## quartz (SiO₂) [P3₂21], Oᵢ, C1-symmetric defect with net charge -1
DFT (r2SCAN) results
defect bond length d_O-Si (shortest): 1.707 Å
total spin magnetic moment: 1 μ_B